Calculated properties

r2SCAN run on La₂Al₇ (P3̄m1) finished: rigidity modulus = 48 GPa, Young's modulus of elasticity = 117 GPa
r2SCAN+rVV10 run on ilmenite magnesium metastannate finished: rigidity modulus = 86 GPa, Young's modulus of elasticity = 220 GPa
r2SCAN run on Cu₁₆Fe₈SbSi₇Se₃₂ (C2) finished: rigidity modulus = 24 GPa, Young's modulus of elasticity = 65 GPa
r2SCAN+rVV10 run on Ca4CdSe5 (R3m) finished: rigidity modulus = 6 GPa, Young's modulus of elasticity = 16 GPa
r2SCAN+rVV10 run on Cd₇P₁₀ (Fdd2) finished: rigidity modulus = 32 GPa, Young's modulus of elasticity = 82 GPa
r2SCAN+U run on ferrous tungstate (FeWO₄) (P1̄) finished: rigidity modulus = 60 GPa, Young's modulus of elasticity = 159 GPa
r2SCAN+rVV10 run on CaPbTeO6 (P312) finished: rigidity modulus = 48 GPa, Young's modulus of elasticity = 125 GPa
r2SCAN+rVV10 run on ordered Zr₀.₂₅Ti₀.₇₅N (Cmmm) finished: rigidity modulus = 186 GPa, Young's modulus of elasticity = 459 GPa
r2SCAN run on defect chalcopyrite cadmium indium telluride finished: rigidity modulus = 14 GPa, Young's modulus of elasticity = 35 GPa
PBEsol run on ZrCo2 (Fd-3m) finished: rigidity modulus = 101 GPa, Young's modulus of elasticity = 260 GPa
r2SCAN run on L11 NiCu (R3̄m) finished: rigidity modulus = 81 GPa, Young's modulus of elasticity = 214 GPa; vs experiment: Cu0.5Ni0.5 (alloy, Fm-3m): Young's modulus = 200 GPa (film, homogeneous annealed foil, (111) texture, in-plane, microtensile test)
r2SCAN+rVV10 run on cobalt diphosphide (CoP₂) (P2₁/c) finished: rigidity modulus = 140 GPa, Young's modulus of elasticity = 333 GPa
r2SCAN+rVV10 run on AlTi₇N₈ (Fm3̄m) finished: rigidity modulus = 198 GPa, Young's modulus of elasticity = 486 GPa
r2SCAN+rVV10 run on Nd₄AsTe₃ (Cmmm) finished: rigidity modulus = 34 GPa, Young's modulus of elasticity = 87 GPa
r2SCAN run on Ca4Al6O13 (I-43m) finished: rigidity modulus = 35 GPa, Young's modulus of elasticity = 95 GPa
r2SCAN+U run on BaCu₂O₂ (I4₁/amd) finished: rigidity modulus = 23 GPa, Young's modulus of elasticity = 63 GPa
r2SCAN run on Li₂HfMoO₆ (Pc) finished: rigidity modulus = 61 GPa, Young's modulus of elasticity = 148 GPa
r2SCAN run on chromous orthosilicate (Cr₂SiO₄) (Fddd) finished: rigidity modulus = 69 GPa, Young's modulus of elasticity = 173 GPa
r2SCAN run on Cu₂Ge₃O₈ (C2/m) finished: rigidity modulus = 79 GPa, Young's modulus of elasticity = 203 GPa
r2SCAN run on ScCu₄In (F4̄3m) finished: rigidity modulus = 68 GPa, Young's modulus of elasticity = 172 GPa
r2SCAN run on ZrCr₅P₃ (P2₁/m) finished: rigidity modulus = 88 GPa, Young's modulus of elasticity = 210 GPa
r2SCAN run on Pr₃Au₅In (Amm2) finished: rigidity modulus = 25 GPa, Young's modulus of elasticity = 69 GPa
r2SCAN run on Ac₆OsO₁₂ (R3̄) finished: rigidity modulus = 45 GPa, Young's modulus of elasticity = 120 GPa
r2SCAN run on Mg₄RhAg₃ (P4/mmm) finished: rigidity modulus = 41 GPa, Young's modulus of elasticity = 105 GPa